With HSE06, we obtain for C on N's site next to Hf on Al's site in wurtzite AlN (P63mc) (in its lowest form at each charge) (remark: not checked against measurements) a CTL (+1/0) referenced to the valence band edge, cell volume changed hydrostatically by -1.5% of 1.037 eV, a CTL (+1/0) referenced to the valence band edge, cell volume changed hydrostatically by +1.5% of 1.027 eV, a thermodynamic transition level ε(+1/0) relative to the valence band maximum under -2% biaxial strain in the (001) plane of 1.190 eV, a thermodynamic transition level ε(+1/0) relative to the valence band maximum under +2% biaxial strain in the (001) plane of 0.900 eV, a Fermi level above EV at which the stable charge state changes between +1 and 0, for the lowest-energy defect orientation at -1% strain under uniaxial stress along [100] of 1.062 eV and a Fermi level above EV at which the stable charge state changes between +1 and 0, for the lowest-energy defect orientation at +1% strain under uniaxial stress along [100] of 1.004 eV.